When P substituting for Al at the Σ7 (321)[1̄11] symmetric tilt grain boundary in CsCl-type NiAl (substituting for Al 2.8 Å from the boundary plane, one solute atom per 0.92 nm²) is calculated with r²SCAN (remark: not checked against measurements), the segregation energy from a substitutional site in bulk NiAl (negative if bound) is -0.26 eV. When an isolated pair of neutral H and As atoms (lowest electronic state found) is calculated with scalar-relativistic r2SCAN, the highest occupied orbital energy (0.25 Å apart) is -6.40 eV, the highest occupied orbital energy (0.3 Å apart) is -6.41 eV, the highest occupied orbital energy (0.35 Å apart) is -6.44 eV, the highest occupied orbital energy (0.4 Å apart) is -6.49 eV, the highest occupied orbital energy (0.45 Å apart) is -6.59 eV and the highest occupied orbital energy (0.5 Å apart) is -6.71 eV. When the gas-phase dissociative ionization e⁻ + InMe(CF3) → InMe⁺ + CF3 + 2 e⁻ is calculated with CCSD(T)//ωB97X-D3(BJ) (remark: not checked against measurements), the thermochemical threshold energy at 0 K is 8.56 eV. We ran rev-vdW-DF2 on the dissociation step *(CH₃)₂NNH₂ → *N(CH₃)₂ + *NH₂ on the (0001) facet of Ru and found that its N-N distance in the transition state (breaking bond) is 1.93 Å, its magnitude of the transition state's imaginary frequency (rigid slab) is 341 cm-1, its net Bader charge on the adsorbate in the transition state is -0.11 e and its zero-point correction to the forward barrier is -0.11 eV. We ran DD-RSH-CAM on an aluminum interstitial defect in B-Nb₂O₅ (C2/c, #15) (remark: a lower state may be missing; this method missed its lab check on levels) and found that its zero phonon line (hole capture at charge +2) is 4.08 eV, its relaxation energy (hole capture at charge +2) is 1.05 eV, its mean phonon energy (hole capture at charge +2) is 88 meV, its lower bound on the Huang Rhys factor (hole capture at charge +2) is 12.0, its classical barrier to nonradiative capture (hole capture at charge +2) is 2.18 eV and its emission peak if radiative (hole capture at charge +2) is 3.03 eV. When the reaction Si2H5* → SiH* + SiH4(g) (elimination from an adsorbed fragment; the group's SiH3 leaves with one of its own H atoms) at two bonded surface atoms (Ge-Si2H5 and Ge-H) on hydrogen-passivated germanium (110) surface outside the reaction site (1.36 nm² cell) is calculated with HSE06-D3(BJ)//r2SCAN+rVV10 (remark: not checked against measurements), the reaction energy (to the separated products) is 2.08 eV, the reaction energy (to the adsorbed products, before desorption) is 1.76 eV and the desorption energy of the gaseous product is 0.32 eV. When an O atom (bonded to 1 In and 3 Zn; 3.86 Å from the defect) at interstitial H (charge +1; as a hydroxyl; nearest metals Zn at 2.5 Å, Zn at 2.5 Å, Zn at 2.6 Å, Zn at 2.6 Å and Zn at 2.6 Å) in amorphous In-Zn oxide (In:Zn = 1:3) is calculated with r²SCAN (remark: such values missed their lab check; a learned potential made the glass; includes a lasting rearrangement of the glass), the quadrupole coupling C_Q of ¹⁷O is -2.42 MHz and the field-gradient asymmetry η is 0.48. When the reaction Ti(CH3CH(CH3)OH)(CH3CH(CH3)O)N* → Ti(CH3CH(CH3)O)N* + CH3CH(CH3)OH* on N/Ti-terminated TiN(100) is calculated with harmonic transition-state theory on rev-vdW-DF2 (remark: this method missed its lab check on barriers), the log10 of the forward rate constant in s⁻¹ (200 °C) is 4.4, the log10 of the forward rate constant in s⁻¹ (300 °C) is 5.8 and the log10 of the forward rate constant in s⁻¹ (400 °C) is 6.8.